DFT results

At the r²SCAN+rVV10 level, the reaction SiH2Cl2(g) → SiHCl2* + H* (dissociative adsorption) at the two atoms of one dimer (bare Si and bare Si) on clean Si(001)-2×1 treated in a periodic cell of four dimers (1.18 nm² cell) (remark: not checked against measurements) shows an adsorption energy before reaction (negative if bound) of -0.45 eV and a reaction energy (from the separated reactants to the product) of -2.48 eV.
According to r²SCAN+rVV10, layered hexagonal phase of ZnO with a magnesium cation fraction of 66.7%, constrained to stay flat (clamped to the wurtzite phase's (0001) plane at 0% biaxial strain, one quasi-random Mg32Zn16O48 cell) (remark: not checked against measurements) has a lattice constant a of 3.257 Å and a lattice constant c of 4.490 Å.
According to PBE0-D3(BJ)//ωB97X-D3(BJ), the gas-phase electron-impact dissociative ionization TaCl2Br3 + e⁻ → Br⁺ + TaCl2Br2 + 2e⁻ (remark: not checked against measurements) has a thermochemical threshold energy at 0 K of 14.68 eV.
According to r²SCAN ΔSCF on r²SCAN+rVV10 geometries, a B atom (in B2H5; bonded to 3 H and B, and to Si and Co of the surface) of reacted B2H6 (split into B2H5 (on Co and Si) and H (on Co)) on clean Si-Co-Si trilayer-terminated CoSi2(111) (coverage 0.91 per nm²) (remark: its lab check passed, but had no case like this; other products may be lower) has a core-level B 1s binding energy (from the Fermi level, calibrated to one measured line) of 189.65 eV.
At the transition-state theory on HSE06-D3(BJ)//r²SCAN+rVV10 level, the reaction Zr(NMe2)4 → Zr(NMe2)3* + NMe2* (Zr(NMe2)4 = tetrakis(dimethylamido)zirconium) at a full inhibitor layer of (dimethylamino)trimethylsilane (bound by SiMe3(NMe2) + H* → SiC3H9* + C2H7N; 3.0 per nm²), less one molecule per cell, on hydroxylated m-ZrO2(-111) with 4.5 bridging OH/nm² (1.33 nm² cell, gas at 10 Pa) (remark: not checked against measurements; from a constrained structure, not a true saddle; other bonds change too; with estimated vibrations) shows a log10 of the rate constant of the reaction from the adsorbed state in s⁻¹ (250 °C) of 2.7.
At the PBE0-D3(BJ)//ωB97X-D3(BJ) level, an intermediate of the gas-phase ligand exchange BBr3 + AlCl3 → BBr2Cl + AlBrCl2 (singlet, with both the old and the new bonds) (remark: not checked against measurements) shows an enthalpy at 298 K relative to the separated reactants of -41.4 kJ/mol.
At the ωB97X-D3(BJ) level, gaseous Rh(acac)2⁺ (singlet, cation of: bis(acetylacetonato)rhodium) (remark: a ground state's spin is unsure) shows a zero-point energy of 6.237 eV.
At the r²SCAN+rVV10 level, Si0.5Ge0.5(100)-(2×1) with one H per dimer atom, at an adsorbed HCl amount of 1.6 nm⁻² (1.23 nm² cell) (remark: a rebuilt layer, which a real surface needn't reach; from a provisional projection; one random arrangement of the alloy) shows a mean ICOHP of the intact back bonds to Ge, Si before the modification (surface Si bonded to 1 Cl of the added atoms) of -5.31 eV and a mean ICOHP of the intact back bonds to Ge, Si after the modification (surface Si bonded to 1 Cl of the added atoms) of -5.29 eV.
According to transition-state theory on rev-vdW-DF2//r²SCAN+rVV10, MoCl5 adsorbed on a full inhibitor layer of CF3COOH (bound by CF3COOH → C2OF3* + O* + ½ H2; 3.9 per nm²) on clean Mo(110) (1.54 nm² cell) (remark: not checked against measurements; with estimated vibrations) has a log10 of the rate constant of molecular desorption in s⁻¹ (250 °C) of 12.8.
At the HSE06 level, a normal As-As bond close to the interface between Al2O3 and the As-terminated In0.5Ga0.5As(001) surface (1.2 Å into the In0.5Ga0.5As from interface 2, the lower As-terminated (001) face of In0.5Ga0.5As against Al2O3, at a site bonded to 1 Al + 1 As + 1 Ga + 1 In) (remark: one site in one model; this method missed its lab check) shows an isotropic As-75 hyperfine coupling of the atom with the most spin (charge state +1) of 55.1 MHz.
At the r2SCAN level, a Ba dopant on a Hf site (Ba_Hf) in monoclinic hafnium oxide (net spin 0 μB at charge 0 and 1 μB at charge -1) (remark: one charge is never the lowest (negative U); the host also self-traps holes; from an extrapolated curve; such barriers missed their lab check, and real ones can be far lower) shows a Marcus capture barrier (hole capture at charge -1) of 0.40 eV.
According to r2SCAN, the complex formed by a Si dopant on a Hf site and a missing O atom (Si_Hf–v_O) in HZO in Pc (polar orthorhombic phase, Hf and Zr in alternate (001) planes, charge +2, on the O site with 2 Hf at 2.04 to 2.14 Å and 1 Zr at 2.17 Å) has a Bader charge of O (one atom 1.3 Å from the defect's centre) of -1.53 e, a Bader charge of O (one atom 1.7 Å from the defect's centre) of -1.52 e, a Bader charge of O (one atom 1.9 Å from the defect's centre) of -1.51 e, a Bader charge of O (one atom 2.8 Å from the defect's centre, the lower in value of 2 sorts there) of -1.50 e, a Bader charge of O (one atom 2.8 Å from the defect's centre, the higher in value of 2 sorts there) of -1.29 e and a Bader charge of Zr (one atom 2.8 Å from the defect's centre) of 2.65 e.
According to PBE0-D3(BJ), the gas-phase reaction [Be(OMe)2]2 → 2 Be(OMe)2 (remark: not checked against measurements) has a dissociation enthalpy at 298 K of 237.1 kJ/mol and a reaction entropy at 298 K and 1 bar of 242 J/(mol K).
At the PBEsol level, a (001) superlattice of perovskite SrTiO3 and BaTiO3 (1 and 3 cation planes in turn, stress-free, space group Cm, pseudocubic axes a ≤ b) (remark: the same calculation in r2SCAN+rVV10 missed its lab check; the cell is polar, so this may be a frozen ferroelectric's response; omits the quantum motion that keeps real SrTiO3 non-polar) shows a soft-mode frequency along a of 143 cm-1, a soft-mode frequency along b of 143 cm-1, a soft-mode frequency along c of 145 cm-1, a soft-mode share of the ionic permittivity along a of 0.26, a soft-mode share of the ionic permittivity along b of 0.26 and a soft-mode share of the ionic permittivity along c of 0.15.
At the r²SCAN+rVV10 level, the reaction Hf(OiPr)4 → Hf(OiPr)3* + OiPr* (Hf(OiPr)4 = tetraisopropoxohafnium) on clean Cu(111) (1.48 nm² cell) (remark: not checked against measurements) shows a reaction energy (from the separated reactants to the adsorbed products) of -1.75 eV.
At the vdW-DF2 level, atomic H adsorbed on TiN(111), with a full layer of NH in the places of the next N (coverage 1.08 per nm²) (remark: an idealized termination) shows a shortest bond from adsorbate H to surface N of 1.02 Å.